DFT results

| crystal | symmetry | system | theory | remark | result |
|---|---|---|---|---|---|
| tetragonal ZnSnSb2 | I-42d | -1% [110] uniaxial strain | HSE | - | V/N 31.5 Å^3/atom |
| tetragonal Sc2MoZn5 | I4mm | - | PET-OMat-S (machine-learned potential) | - | frequency of the lowest Γ-point optical mode (negative values denote imaginary frequencies) 53.02 1/cm |
| cubic ordered Ca3Si0.5Ge0.5O | Fm-3m | - | DFT-LDA | doubtful: the cell and its end members may not have kept one structure | alloy formation enthalpy from the Pm-3m parent compounds Ca3GeO and Ca3SiO 0.001 meV atom⁻¹ |
| tetragonal PtPd3Mn4 | I4/mmm | -3.6% [100] uniaxial strain | GGA-PBEsol | - | magnetization M 0.00 μB/atom |